Calculated properties

With PBEsol, we obtain for rhombohedral sodium tantalum bismuth oxide Na2TaBiO6 [R3] an elastic constant C13 of 92.18 GPa, an elastic constant C33 of 186.7 GPa, an elastic constant C44 of 64.73 GPa and a Poisson's ratio (Hill) of 0.278.
Calculations on Y2LuScO6 [P-6m2] with PBEsol yield an elastic constant C13 of 100.0 GPa, an elastic constant C33 of 220.3 GPa, an elastic constant C44 of 75.78 GPa, a Poisson's ratio (Hill) of 0.309, a speed of sound (longitudinal, polycrystalline) of 6.464 km s⁻¹ and a transverse elastic wave velocity in the polycrystal of 3.396 km s⁻¹.
With PBEsol, we obtain for tetragonal chromium tin oxide CrSnO4 [I-4m2] an elastic constant C13 of 139.1 GPa, an elastic constant C33 of 241.2 GPa, an elastic constant C44 of 28.96 GPa, a largest atomic spin magnetic moment of 1.803 μ_B, a Poisson's ratio (Hill) of 0.389 and a speed of sound (longitudinal, polycrystalline) of 6.766 km s⁻¹.
Calculations on tetragonal barium magnesium bismuth hydride BaMgBiH [P4/nmm] with PBEsol yield an elastic constant C13 of 22.99 GPa, an elastic constant C33 of 35.40 GPa, an elastic constant C44 of 30.78 GPa, a Poisson's ratio (Hill) of 0.213, a speed of sound (longitudinal, polycrystalline) of 3.263 km s⁻¹ and a transverse elastic wave velocity in the polycrystal of 1.970 km s⁻¹.